At the r2SCAN+U level, NiNb2O6 (C2/m) shows a 46 component of the elastic stiffness tensor in Voigt notation of 29.2 GPa. At the r2SCAN level, HfZrTiNi2Pd2As4 (Pm) shows a 46 component of the elastic stiffness tensor in Voigt notation of 4.0 GPa. At the r2SCAN+rVV10 level, indium selenide (In2Se5) (Cc) shows a 44 component of the elastic stiffness tensor in Voigt notation of 7.3 GPa, a 55 component of the elastic stiffness tensor in Voigt notation of 6.9 GPa, a 66 component of the elastic stiffness tensor in Voigt notation of 10.5 GPa, a 15 component of the elastic stiffness tensor in Voigt notation of 0.4 GPa, a 25 component of the elastic stiffness tensor in Voigt notation of 1.4 GPa and a 35 component of the elastic stiffness tensor in Voigt notation of 2.3 GPa. At the r2SCAN level, Cu3AuAl2 (I41/amd) shows a 11 component of the elastic stiffness tensor in Voigt notation of 182 GPa, a 12 component of the elastic stiffness tensor in Voigt notation of 147 GPa, a 13 component of the elastic stiffness tensor in Voigt notation of 112 GPa, a 33 component of the elastic stiffness tensor in Voigt notation of 220 GPa, a 44 component of the elastic stiffness tensor in Voigt notation of 83.6 GPa and a 66 component of the elastic stiffness tensor in Voigt notation of 97.8 GPa.